Compound; Space group; Case; Functional; Remark; Result
HfZr2MoN4; Pmmm; -; SevenNet-0 (machine-learned potential); without LO-TO splitting; top optical phonon 476 cm⁻¹
AgAlF6Rb; C2, #5; -; SevenNet-l3i5 (machine-learned potential); doubtful; lowest optical phonon at the zone centre (negative if imaginary) 58.21 cm⁻¹
In3AlSbAs3; Pmm2; -; DFT-PBEsol; -; lowest optical phonon at the zone centre (negative if imaginary) 48.25 cm⁻¹
ordered Ga0.2Al0.8As0.8Sb0.2; I-4m2, #119; -; DFT (LDA); -; volume 23.4 Å³ per atom
AgO4SbZn; I-4, #82; -; DFT-HSE06; -; theoretical smallest direct gap 2.463 eV
AgAl2AuS4; I-4, #82; -; rSCAN; -; theoretical band gap 1.82 eV
CaGaGeRh3; P-6m2, #187; -; PET-MAD-S 1.6 (machine-learned potential); -; energy of formation -0.73 eV per atom
GeMo2; P4/nmm, #129; in the Ti2Ge lattice; r2SCAN+SOC; -; density of states within about 0.2 eV of the Fermi level 0.744 states/eV per atom
ordered Sn0.125Ge0.125Si0.75; R3, #146; -; DFT-PBEsol; -; "lattice constant a 9.716 Å; lattice constant c 5.784 Å; density 3.791 g/cm³; mean distance to the nearest neighbour 2.386 Å"
magnesite (CMgO3); -; +0.75% (0001) biaxial strain; DFT-PBEsol; -; theoretical smallest direct gap 5.592 eV
AuC2Cs; P42/mmc, #131; -; DFT (LDA); -; hole mass (harmonic mean over directions) 0.799 m_e
ordered In0.25Ga0.5Al0.25Sb; I-4, #82; uniaxially strained by +2% along [110]; DFT-PBEsol; without LO-TO splitting; top optical phonon 294 cm⁻¹
AgAu2Zn; P4/mmm, #123; -; DFT-HSE06; -; lowest optical phonon at the zone centre (negative if imaginary) 61.80 cm⁻¹
hcp Ag; P63/mmc, #194; -; SCC-DFTB (tight binding); without LO-TO splitting; top optical phonon 108 cm⁻¹
CTi3; R-3c, #167; -; DFT-r2SCAN; -; volume 14.4 Å³ per atom
Cu2MgSiTe4; I-4, #82; -; PBE0+SOC; -; theoretical smallest direct gap 2.073 eV